MgIn5Se8 [I-4m2], neutral N interstitial, 28-atom cell
functional: DFT (LDA)
average DOS within approximately ±0.4 eV of the Fermi level: 0.138 states/eV per atom

NbInO4(001) surface [P2/c], 5.1 Å film
functional: DFT-r2SCAN
remark: doubtful: it includes the strain energy of another functional's geometry
surface energy σ: 1.26 J/m²

SrPd3CuB [P6/mmm], neutral Cu vacancy, 36-atom cell, from the pure elements
functional: DFT-r2SCAN
energy of formation: 0.84 eV

Bi2NiF8, Bi-site Pb (Pb(Bi)) in a sheet, 1 in 6
functional: DFT-r2SCAN
remark: not the ground state
electron affinity: 7.48 eV

CrTi4CN4 [R3m], neutral C self-interstitial (C(i)), 40-atom cell
functional: DFT-PBEsol
remark: doubtful
total magnetization of the cell: 7.673 μB

InRu3Zr2 [P4/mmm], neutral Zr vacancy (V(Zr)), 24-atom cell, from the pure elements
functional: DFT-PBEsol
energy of formation: 5.50 eV

Ti2ZrHfSe8 [C2/m], ultrathin sheet, 1 layer
functional: r²SCAN+D3(BJ)
cleavage energy Ecl: 0.39 J/m²

Ga2InP2Sb(010) surface [Imm2], 10.3 Å film
functional: mTASK
electron affinity: 3.48 eV

orthorhombic Cu2GeSe3 [Imm2], Cu-site Co (Co(Cu)), 25% Co
functional: DFT-HSE06
total magnetization of the cell: 2.521 μB
maximum local spin moment: 2.390 μB

Ag8AuPt2 [C2/m]
functional: WC
average DOS within approximately ±0.4 eV of the Fermi level: 0.333 states/eV per atom

BaNCOI [Pnma], C-site P (P(C)), 1 in 8
functional: DFT-PBEsol
total magnetization of the cell: 1 μB
maximum local spin moment: 0.175 μB

PbHgEu(10-10) surface [P63mc], 8.6 Å film
functional: HSEsol
calculated energy gap: 0.00 eV

Al7CuY2 [P4mm], neutral Al vacancy (V(Al)) (site 2 of 5), 30-atom cell, from the pure elements
functional: DFT (LDA)
remark: doubtful: it includes the strain energy of another functional's geometry
energy of formation: 0.53 eV

WTa2ZrC4(11-20) surface [R3m], 4.7 Å film
functional: HSE03
electron work function: 4.02 eV

SnNb2O6 [C2/c], Zr substituting for Nb, 12.5% Zr
functional: DFT-r2SCAN
lattice parameter along the a axis: 17.14 Å
length of lattice vector b: 4.914 Å
lattice parameter c: 5.609 Å
mean dopant-site bond length (CN = 6): 2.104 Å
relative change in volume per atom: 0.673 %

Nb4Co4SiGe3 [P-43m]
functional: DFT-HSE06
incompressibility: 210 GPa